Computed values

We ran LDA on Ge2BiSbTe5 (R3m) (+1.6% biaxial strain in the (0001) plane) and found that its mean atomic volume is 30.3 Å³/atom.